DFT results

r2SCAN+rVV10 predicts that ThLiKTe3 (Cmcm) has an electron mass (along a) of 0.40 m_e, an electron mass (along b) of 0.89 m_e and an electron mass (along c) of 1.8 m_e.
r2SCAN gives Ti4NiRh3 (P4/mmm) an elastic constant (C11) of 272 GPa, an elastic constant (C12) of 150 GPa, an elastic constant (C13) of 171 GPa, an elastic constant (C33) of 253 GPa, an elastic constant (C44) of 51.6 GPa and an elastic constant (C66) of 52.4 GPa.
r2SCAN predicts that BiGa5Ba5 (P-6m2) has a reflectance (450 nm) of 49 %, a reflectance (550 nm) of 47 %, a reflectance (633 nm) of 52 % and a reflectance (650 nm) of 53 %.
r2SCAN+rVV10 gives ordered Cs0.25K0.75Br (Cmmm) a mean electron mass of 0.39 m_e.